Computed values

GaRhPt2 in P4/mmm by r2SCAN meta-GGA → interband contribution to ε2 at 0.5 eV 29, interband contribution to ε2 at 0.75 eV 25, interband contribution to ε2 at 1 eV 32, interband contribution to ε2 at 1.25 eV 31, interband contribution to ε2 at 1.5 eV 33, interband contribution to ε2 at 2 eV 25
Au9Ag2Cu in P4/mmm by r2SCAN meta-GGA → interband contribution to ε2 at 0.5 eV 57, interband contribution to ε2 at 0.75 eV 15, interband contribution to ε2 at 1 eV 6.1, interband contribution to ε2 at 1.25 eV 3.3, interband contribution to ε2 at 1.5 eV 1.9, interband contribution to ε2 at 2 eV 2.2
Co4GaAl3 in Pmmm by r2SCAN meta-GGA → interband contribution to ε2 at 3 eV 10, interband contribution to ε2 at 5 eV 8.6
BiAg in P6_3/mmc by r2SCAN+rVV10 → interband contribution to ε2 at 0.5 eV 67, interband contribution to ε2 at 0.75 eV 43, interband contribution to ε2 at 1 eV 30, interband contribution to ε2 at 1.25 eV 18, interband contribution to ε2 at 1.5 eV 13, interband contribution to ε2 at 2 eV 9.1
Ag4Cu5 in I4/mmm by r2SCAN meta-GGA → interband contribution to ε2 at 3 eV 4.0, interband contribution to ε2 at 5 eV 4.7
α-Pt3Nb by r2SCAN meta-GGA → interband contribution to ε2 at 3 eV 33, interband contribution to ε2 at 5 eV 10
CuRh2Y5 in I4/mcm by r2SCAN meta-GGA → interband contribution to ε2 at 3 eV 12, interband contribution to ε2 at 5 eV 4.8
MgZrInGa in Pmmm by r2SCAN meta-GGA → interband contribution to ε2 at 0.5 eV 17, interband contribution to ε2 at 0.75 eV 18, interband contribution to ε2 at 1 eV 17, interband contribution to ε2 at 1.25 eV 15, interband contribution to ε2 at 1.5 eV 17, interband contribution to ε2 at 2 eV 24